Calculated properties

crystal & space group & system & functional & remark & result \\
\hline
Si₂CN₄ & Aea2, No. 41 & point defect Mo_{Si} & G0W0 from r²SCAN + r²SCAN relaxation energies & less sure for a partly filled d or f shell; the host's gap may be too narrow; not converged with the cell's size; not checked against measurements & (+1/+2) defect level above the top of the valence band 1.32 eV \\
gaseous GaPhCl2 & - & name: dichloro(phenyl)gallium & binary-encounter-Bethe (BEB) theory on Hartree-Fock orbitals with an ωB97M-V threshold & this method missed its lab check & peak electron-impact total ionization cross section (TICS) 20.4 Å² \\
amorphous HfO2 with 6.7 F per nm² & - & Cl atom (bonded to 2 F, and to O of the surface) of intact adsorbed ClF3, coverage 0.84 per nm² & r²SCAN on r²SCAN+rVV10 geometries & one small patch, and a learned potential made the glass; the surface is metastable, as it has a lower form; partly dissociated, with a bond stretched by over 18%; at best metastable, as a reacted form is lower; less sure, as electrons probably drifted into a level that the hole pulls down & Bader charge of Cl with the core hole (hole charge included) 1.18 e; adsorbate's uptake of Bader electrons in response to core ionisation (overstates the charge transfer) 0.52 \\
interstitial hydrogen near the SiO₂/Si(110) heterointerface & - & d = 5.2 Å from interface 2 into a-SiO₂, bonding: 1 O (q = +1), 1 Si (q = -1) & DFT-HSE06 & one site in one model; shallow levels aren't counted & charge state of lowest formation energy over the whole Si band gap 1 e \\
Zr-substituted GaN (P63mc, Ga-site dopant fraction 6.25%, dopant concentration 2.7×10²¹ cm⁻³) & - & neutral dopants in a periodic supercell, undoped r2SCAN lattice parameters, without SOC & HSE06 on r²SCAN geometries & not checked against measurements; dopant states pin the Fermi level, so the carrier count is an estimate & mean energy of the third-lowest majority-spin Zr d level in the conduction band above the valence band edge 5.89 eV; bottom of the third-lowest majority-spin Zr d level in the conduction band (above the valence band edge) 5.79 eV; top of the third-lowest majority-spin Zr d level in the conduction band (above the valence band edge) 6.32 eV; fractional occupation of the third-lowest majority-channel Zr d state in the conduction band 0.0 %; share on Zr of the third-lowest majority-spin Zr d level in the conduction band 44 % \\
Zn atom inserted into amorphous GeO₂ & - & defect charge +2, energetically preferred site of each cell, arithmetic mean over cells & DFT-r2SCAN & a learned potential made the glass & Bader charge on the Zn atom 1.40 e; total spin moment of the cell 0.0 Bohr magnetons \\
bixbyite In2O3 & Ia-3 & N on O's site next to W on In's site, in its lowest form at each charge & DFT-HSE06 & not checked against measurements & algebraically smallest eigenvalue of Pij, the elastic dipole tensor, in the +2 charge state with EF at the valence-band edge (positive if the crystal expands) -2.7 eV; P2 (principal elastic dipole components ordered P1 ≤ P2 ≤ P3, positive = expansive), q = +2, EF = E_VBM -2.3 eV; largest elastic dipole eigenvalue at charge +2, Fermi energy at the valence-band maximum (positive if the lattice expands) 0.2 eV \\
gaseous Co(allyl)(CO) & - & name: (allyl)(carbonyl)cobalt & G0W0@ωB97X-D3(BJ)//ωB97X-D3(BJ) & not checked against measurements & binding energy of the occupied level numbered 13 from the HOMO, degenerate sets counted once 13.1 eV; binding energy of the occupied level numbered 14 from the HOMO, degenerate sets counted once 14.6 eV; binding energy of the occupied level numbered 15 from the HOMO, degenerate sets counted once 15.7 eV; binding energy of the occupied level numbered 16 from the HOMO, degenerate sets counted once 16.0 eV; binding energy of the occupied level numbered 17 from the HOMO, degenerate sets counted once 16.2 eV; binding energy of the occupied level numbered 18 from the HOMO, degenerate sets counted once 16.2 eV \\
adsorbate-free Au(111) surface & - & ordered monolayer of the phosphonic acid C6H2F5O3P (R-PO(OH)2 → RPO3H* + ½ H2, R = pentafluorophenyl) & BEEF-vdW on rev-vdW-DF2 geometries & not checked against measurements; without the herringbone reconstruction; a small difference, which magnifies errors & ΔE_rxn per additional molecule for a coverage change from 2.75 to 3.43 nm⁻² (exothermic if negative) -0.7 eV; ΔE_rxn per additional molecule for a coverage change from 3.43 to 3.92 nm⁻² (exothermic if negative) -0.5 eV \\
non-crystalline La₂Si₂O₇ & - & one N2 molecule & r²SCAN on r²SCAN+rVV10 geometries & not checked against measurements; a learned potential made the glass; in some cells a lower path may be missing, or what the saddle joins is unconfirmed, or the top is approximate, as no saddle converged, or the barrier is only a lower bound for its path, or one of the path's saddles is unconfirmed, so the barrier may be too low & median percolation barrier for permeation through 5 glass cells, each measured from the free gas 2.70 eV \\
an extra Au atom in organosilicate glass (SiCOH) with CH2 as a quarter of its bridges & - & charge +1, Fermi level at mid-gap, mean over cells' lowest sites & r²SCAN+rVV10 on r²SCAN geometries & not checked against measurements; the glass is a bond-switching model & solution energy referenced to bulk Au 3.40 eV; solution energy relative to a free gold atom -0.42 eV \\
bare molybdenum (110) substrate & - & band of the in-plane vibration of H bonded to three Mo (the lower in wavenumber of 2 such; one mode per cell) at the reacting site after the step H2O → OH* + H* (H2O dissociates at a bond to H), in-plane cell area of 1.1 nm² & r²SCAN+rVV10 & not checked against measurements; the product may have lower forms & IR intensity per cell with the field normal to the surface 0.1 km/mol \\
clean MgO(100) surface & - & ordered monolayer of the alcohol C4H10O (R-OH → RO* + H*, R = butyl, H* on a surface anion), grafting density 3.25 molecules/nm², 2 per simulation cell & BEEF-vdW on rev-vdW-DF2 geometries & this kind of calculation missed its lab check; such changes were mostly too negative; protons moved, so the layer isn't quite the equation's product & coating-induced work function change Δφ from the vacuum level shift under flat-band conditions 0.01 eV \\
InN & - & point defect Zr_{In}, charge state +1 & DFT-PBEsol & - & Zr-N bond length (4 nearest N atoms) 2.08 Å \\
amorphous In-Ga-O with In:Ga = 3:1 & - & O atom (bonded to 2 In and 1 Ga at 1.82 to 2.11 Å), sample 7, generated by quenching, no defect introduced & DFT-r2SCAN & such values missed their lab check; a learned potential made the glass & ¹⁷O NMR quadrupolar coupling parameter C_Q 5.44 MHz; EFG tensor asymmetry 0.32 \\
H-terminated Si(111) & - & band of the Ge-H stretch of GeH bonded to three Si (2 modes per cell) at the reacting site before the step H* + H* → H2(g) (at two neighbouring top atoms (Ge-H and Ge-H)), in-plane cell area of 1.2 nm² & r²SCAN+rVV10 & - & harmonic frequency ω of the band's lowest-frequency mode 2055 cm^-1; harmonic frequency ω of the band's highest-frequency mode 2059 cm^-1 \\
Pd₂Si & P-62m, No. 189 & point defect Geᵢ & optB86b-vdW on r²SCAN geometries & not checked against measurements & solution energy of Ge relative to bulk Ge 0.34 eV \\
bare Ta(110) & - & surface Ta atom (bonded to 10 Ta, and to O of the adsorbate; level with the adsorbate-free surface's top heavy atom; one of 4 alike) beside intact adsorbed Mo(CO)6, coverage 0.81 per nm² & RPBE ΔSCF on r²SCAN+rVV10 geometries & its lab check passed, but had no case like this & EB(Ta 4f7/2) (EF = 0, calibrated to one experimental line) 22.14 eV; XPS chemical shift of Ta 4f7/2 from the substrate component 0.58 eV \\
the reactant complex of the gas-phase abstraction Al(C2H5)3 + NH2 → Al(CH3CH)(C2H5)2 + NH3 & - & doublet & PBE0-D3(BJ)//ωB97X-D3(BJ) & not checked against measurements & relative enthalpy at 298 K (vs. separated reactants) -167.2 kJ mol⁻¹ \\
HfO₂(001) thin-film capacitor (polar Pca21 phase, NiO₂-terminated LaNiO₃(001) electrodes, short-circuited) & - & film thickness 8 cation planes, cubic perovskite LaNiO₃ matched to the film, single-domain model with abrupt interfaces, polarization counted from cubic fluorite & spin-polarized r²SCAN+rVV10 on geometries relaxed without spin & the same calculation in HSE06 missed its lab check; the electrode is strained by up to 6.6%; an electrode reconstructed; sensitive to spin; a band edge is near the Fermi level in r2SCAN+rVV10, so carriers may spill into the film & φBp at the interface where P points from the electrode into the film 0.10 eV; Φp (P pointing toward the interface) 0.21 eV \\
α-quartz SiO2 & P3221 & As on Si's site next to Ga on Si's site, charge -1, spin 1/2, about C1 symmetry, nucleus: As with 4 O at 1.69 to 1.88 Å, part of the defect and with the most spin & PBEsol on HSE06 geometries & this charge is never the stable one & arsenic-75 quadrupolar coupling constant CQ -113 MHz; net unpaired spin inside the atomic Voronoi polyhedron 0.356 electrons \\
gaseous MgMe(NH2) & - & name: amido(methyl)magnesium & binary-encounter-Bethe (BEB) theory on G0W0 levels//ωB97X-D3(BJ) & not checked against measurements & electron ionization (EI) cross-section peak energy 64 eV \\
corundum (Al₂O₃) & - & point defect W_{Al}, μ_tot(q = +3) = 0 μB, μ_tot(q = +2) = 1 μB & DFT-HSE06 & a lower state was found & mass-weighted atomic displacement between the relaxed +3 and +2 charge states 1.21 amu^½ Å; largest atomic displacement between the +3 and +2 charge states 0.11 Å \\
O-deficient, Ga-doped monoclinic ZrO₂ (P21/c), 12.5% of cation sites holding Ga and 3.12% of O sites empty for charge neutrality & - & in-plane cell vectors of the polar phase's (111) plane scaled by +2% biaxial strain, own orientation of lowest energy, one special quasi-random Zr₂₈Ga₄O₆₂ cell & DFT-r2SCAN & not checked against measurements; the polar phase is strongly distorted & ΔE vs. polar Pca21 film 11.6 meV per formula unit \\
ZrB2 & P6/mmm & interstitial Ga & DFT-r2SCAN & not checked against measurements; may not be converged with the cell's size; it pushes an atom of B off its site & solution energy of Ga relative to bulk Ga 7.86 eV \\
4H-SiC & - & nearest-neighbor v_{C}–F_{C} pair, C_k–C_k site pair, M(q = 0) = 1 μ_B, M(q = -1) = 0 μ_B & DFT-r2SCAN & the carrier changes its orbital on the way; one vibration describes it poorly; from an extrapolated curve; such barriers missed their lab check, and real ones can be far lower & height of the crossing point above the initial-state minimum in the configuration coordinate diagram, hole capture at q = -1 0.28 eV \\
reaction Ru(C2H5)Cp(CO)2* + O* → Ru(CH3CH)Cp(CO)2* + OH* on Ru(0001) precovered with 7.5 O per nm² & - & in-plane cell area 1.59 nm² & optB88-vdW//rev-vdW-DF2 & the same calculation in rev-vdW-DF2 missed its lab check on clean surfaces' barriers; an adsorbed state may be short-lived & Ea relative to separately adsorbed reactants 1.59 eV \\
monoclinic ZrO2 & P21/c & Cl on O's site next to N on O's site, charge +3, spin 1/2, on the O site with 3 Zr at a mean 2.09 Å and the O site with 3 Zr at a mean 2.09 Å, about C1 symmetry, nucleus: Zr with 7 O at 2.07 to 2.29 Å, 3.02 Å from the atom with the most spin & r²SCAN on HSE06 geometries & the isotropic part is numerically unsure by about 3 MHz; the isotropic part lacks core polarization; in a test radical the isotropic part was over 25% off the all-electron value & isotropic hyperfine parameter a for zirconium-91 -10.8 MHz \\
transition state of the gas-phase protolysis Ru(CH2CHCH2)2(cod) + HI → Ru(CH2CHCH2)(cod)I + CH3CHCH2 & - & singlet path, step 1 of 2; cod: 1,5-cyclooctadiene & ωB97X-D3(BJ) & - & magnitude of the imaginary vibrational frequency 1170 cm^-1; Hirshfeld charge of the first reactant fragment 0.30 e \\
AlCl3 adsorbed on Al/Co-terminated CoAl(110) precovered with 3.3 CH2CHCH2 per nm² & - & 0.91 nm² cell & optB88-vdW//rev-vdW-DF2 & the same calculation in rev-vdW-DF2 missed its lab check on clean surfaces & adsorbate binding energy (negative = attractive) -2.30 eV \\
a single Os adatom on Rh(100) & - & - & r²SCAN+rVV10 & this method missed its lab check on barriers; the program warned about an electronic state & Ea for hopping along the fast-diffusion direction 1.379 eV; exchange diffusion barrier with a surface atom 0.730 eV \\
rutile SnO2 & P42/mnm & Al on Sn's site next to Ta on Sn's site, charge +1, spin 1/2, about Cs symmetry, nucleus: Al with 6 O at 1.91 to 2.11 Å, part of the defect, 2.03 Å from the atom with the most spin & PBEsol on HSE06 geometries & - & ²⁷Al nuclear quadrupole coupling constant (NQCC) 4.51 MHz; net unpaired spin inside the atomic Voronoi polyhedron -0.006 electrons \\